DFT results

With ωB97M-V/SMD//B3LYP-D4, we obtain for the aqueous cleavage of the Ge-O bond of Ge(GeH3)(OH)2-OGeH3 (a cluster model of germanium's native oxide) by HF with H3O⁺ (1 M pre-complexed etchant, +3 explicit H2O, associative route) (remark: this method missed its lab check) an electronic energy of the reactant complex relative to the isolated reactants of -61.2 kJ/mol, a ΔE$_{elec}$ of TS1 (Ge–F formation, H transfer) vs. separated reactants of -44.5 kJ/mol, an electronic energy of INT1 (adduct) relative to the isolated reactants of -78.8 kJ/mol, a ΔE$_{elec}$ of the H-transfer transition state TS2 vs. separated reactants of -60.1 kJ/mol, an INT2 (adduct) electronic energy relative to infinitely separated reactants of -78.9 kJ/mol and a third-step (Ge–O bond scission) transition-state electronic energy relative to the reactants at infinite separation of -55.3 kJ/mol.
With DFT-r2SCAN, we obtain for interstitial hydrogen near the Si$_{2}$N$_{2}$O/Si(001) heterointerface (5.6 Å deep on the Si side of interface 1, 2 Si bonds for q = +1, 1 Si bonds for q = -1, E$_{F}$ = E$_{VBM}$(Si), μ from H$_{2}$ molecules) (remark: one site in one model; its depth differs with its charge; not checked against measurements) an E^f (q = -1) of 2.15 eV.
With PBEsol on HSE06 geometries, we obtain for a complex of the H interstitial and the H interstitial in bixbyite Y$_{2}$O$_{3}$ (charge +1, spin 1/2, about C1 symmetry, nucleus: Y with 6 O at 2.28 to 2.30 Å and 1 H at 2.44 Å, 2.44 Å from the atom with the most spin) (remark: this charge is never the stable one; the isotropic part lacks core polarization) a ⁸⁹Y isotropic hyperfine coupling constant of 6.47 MHz and a ⁸⁹Y uniaxial hyperfine constant (A∥ − a$_{iso}$)/2 of -0.19 MHz.
With LAK on r2SCAN geometries, we obtain for a metal with a share of the trapped electrons at an O vacancy (charge 0) in In-Ga-Zn oxide (amorphous, 3:1:2 metal atomic ratio) (remark: such values missed their lab check, which had only other elements; a learned potential made the glass; some sites may ionize in a larger cell; some sites include a lasting rearrangement of the glass) a mean absolute nuclear quadrupole coupling constant C_Q of indium-115 across the 11 sites with 5 bonded oxygen neighbours of 192 MHz.
Calculations on a complex of a Ga monovacancy and a Sn-for-Ga substitution in cubic GaAs (charge -1, spin 1/2, about C1 symmetry, nucleus: Ga with 4 As at 2.45 to 2.48 Å, 2.45 Å from the atom with the most spin) with PBEsol on HSE06 geometries (remark: probably depends on the cell's size; sensitive to the k-mesh) yield a N↑ − N↓ in the atom's Voronoi cell of 0.011 electrons.
With rev-vdW-DF2//r2SCAN+rVV10, we obtain for the ligand transfer Cl* + HBr → Br* + HCl, which hands Br to a top Hf atom (originally bonded to 4 O and 3 Cl) on chlorinated m-HfO$_{2}$($\bar{1}$11), Cl areal density 9.2 × 10¹⁴ cm⁻² (A = 1.31 nm² per surface cell) (remark: r2SCAN+rVV10 missed its lab check on barriers; a far lower form of the product probably exists; a lower path may exist; includes the strain of a crowded layer) a reverse activation energy from the adsorbed products of 1.37 eV.
With r2SCAN+rVV10, we obtain for one N2 molecule in a-HfAl$_{2}$O$_{5}$ (most favorable site in one cell, center to nearest glass atom 0.73 Å before insertion, shortest contact after insertion 2.30 Å for N–Hf, no thermal motion) (remark: a learned potential made the glass; bonds of the glass change; for the intact gas, which may also react with the glass; counted from a lower form of the glass) a molecular Bader charge of -0.13 e, a bond distance within the molecule of 1.111 angstrom, a maximum atomic displacement of the glass of 1.94 angstrom and a distortion energy of the glass matrix of 1.20 eV.
Calculations on an O vacancy (charge 0) in In-Ga-Zn oxide (amorphous, 1:3:2 metal atomic ratio) with DFT-r2SCAN (remark: not checked against measurements; a learned potential made the glass; with the core hole its sign may differ; some sites include a lasting rearrangement of the glass) yield an initial-state ΔE$_{B}$(O 1s) (mean for the defect's O neighbors within 4 Å, referenced to the same atoms in the defect-free cell, averaged over 32 sites) of 0.01 eV, an initial-state chemical shift of the O 1s binding energy (average for neighbouring O atoms up to 4 Å from the defect, relative to their own defect-free values, lower end of the range over 32 sites) of -0.30 eV, an O 1s core-level shift ΔE$_{B}$ in the initial-state approximation, averaged over all O within 4 Å of the defect and referenced to those atoms without the defect (highest value among 32 sites) of 0.15 eV and a 1σ of ΔE$_{B}$(O 1s, initial state) over 32 sites, each averaged over O within 4 Å of the defect, referenced to those atoms without the defect of 0.09 eV.
Calculations on an O atom (bonded to 2 In and 1 Ga; 2.87 Å from the defect) at an O vacancy holding one H (charge +1; as H on metal; the missing O was bonded to 2 Ga and 1 Zn; nearest metals Ga at 1.8 Å, Zn at 1.9 Å, Ga at 2.8 Å, Ga at 3.2 Å and In at 3.5 Å) in In-Ga-Zn oxide (amorphous, 10:1:1 metal atomic ratio) with HSE06 on r2SCAN geometries (remark: such values missed their lab check; a learned potential made the glass) yield a ¹⁷O quadrupolar coupling constant C_Q of 5.00 MHz.
Calculations on F on O's site in amorphous In-Ga oxide (In:Ga = 1:5) (charge +1, as a fluoride ion, with F bonded to Ga at 1.97 Å, Ga at 2.08 Å) with DFT-r2SCAN (remark: a learned potential made the glass) yield a highest harmonic wavenumber of the defect with the host atoms frozen of 410 1/cm and a Bader effective charge of that F of -0.81 e.
Calculations on an extra Zr atom in amorphous Ti38B25N37 (relaxed from the largest voids, mean over sites) with DFT-r2SCAN (remark: this method missed its lab check; a learned potential made the glass; some hops don't start from their lowest state; other atoms move most in some hops; single hops understate the barrier to diffusion) yield an activation energy of the lowest-barrier elementary jump of 1.53 eV and a saddle-point solution energy of the lowest-barrier hop vs. bulk Zr of 0.28 eV.
Calculations on an O atom (bonded to 3 In and 1 Zn; 3.05 Å from the defect) at an O vacancy holding two H (charge 0; as two H on metals; the missing O was bonded to 2 In and 2 Zn; nearest metals In at 2.1 Å, Zn at 2.2 Å, Zn at 2.4 Å, In at 2.8 Å and Zn at 3.0 Å) in amorphous In-Zn oxide (In:Zn = 1:2) with DFT-r2SCAN (remark: not checked against measurements; a learned potential made the glass; includes a lasting rearrangement of the glass; with the core hole its sign may differ) yield an initial-state oxygen 1s core-electron binding energy minus its mean value in the film without defects of 0.05 eV and an initial-state O 1s core-level shift (CLS) from the same atom's binding energy in the pristine structure of 0.24 eV.